First-principles data

We ran r²SCAN on BaCa2Ga2 (I4/mmm, no. 139) and found that its Ba-site V_zz is 12.6 ×10²¹ V/m², its electric field gradient asymmetry η at the barium nucleus is 0.00, its magnitude of the Ba quadrupole coupling constant is 71.8 MHz, its highest ν_NQR(Ba) is 35.9 MHz, its Ca-site V_zz is -0.21 ×10²¹ V/m² and its electric field gradient asymmetry η at the calcium nucleus is 0.00.

We ran r²SCAN on Cu3Ag (P4/mmm, no. 123) and found that its Ag-site V_zz is 0.45 ×10²¹ V/m² and its electric field gradient asymmetry η at the silver nucleus is 0.00.

We ran r²SCAN on Pd5GeP (P4/mmm) and found that its modulus of rigidity is 46.8 GPa, its Young's modulus is 129 GPa, its ν is 0.38, its ρ is 10.1 g/cm3, its bulk modulus under hydrostatic loading is 175 GPa and its Ranganathan–Ostoja-Starzewski anisotropy index is 0.49.

We ran r²SCAN+U shifted to the HSE06 gap on LiVSi2O6 (P21/c) and found that its refractive index n for 589 nm light polarised at 35° to the c axis is 1.71, its refractive index n_b at 589 nm is 1.77 and its refractive index n at 49° from [100] (λ = 589 nm) is 1.78.

When Ba3WN4 (Pbca, no. 61) is calculated with r²SCAN, the 44 component of the elastic stiffness tensor in Voigt notation is 14.9 GPa, the 55 component of the elastic stiffness tensor in Voigt notation is 28.2 GPa and the 66 component of the elastic stiffness tensor in Voigt notation is 14.4 GPa.

When NaCuNpCl6 (P-31c, no. 163) is calculated with r²SCAN+U+rVV10, the Np magnetic moment is 2.88 μ_B.

We ran r²SCAN on MgPtAuZn (I-4m2, no. 119) and found that its mean atoms-in-molecules (AIM) charge on Mg is 1.63 e, its mean atoms-in-molecules (AIM) charge on Pt is -1.18 e, its mean atoms-in-molecules (AIM) charge on Au is -0.89 e and its mean atoms-in-molecules (AIM) charge on Zn is 0.43 e.

When Sc2Mg3Ga3 (Pm, no. 6) is calculated with r²SCAN, the 3d orbital population per Sc atom (occupied states) is 2.1, the E_F-referenced center of mass of the occupied Sc 3d partial DOS is -1.66 eV, the 4s orbital population per Ga atom (occupied states) is 1.4, the E_F-referenced center of mass of the occupied Ga 4s partial DOS is -6.44 eV, the 4p orbital population per Ga atom (occupied states) is 2.9 and the E_F-referenced center of mass of the occupied Ga 4p partial DOS is -2.61 eV.